Computed values

Cs2ScInF6 (cesium scandium indium fluoride) (Fm-3m, No. 225) | r2SCAN (remark: doubtful: it includes the strain energy of another functional's geometry) | ΔHf -3.31 eV/atom
SiGeN2O (P21, No. 4) | PBEsol | ΔHf -1.17 eV/atom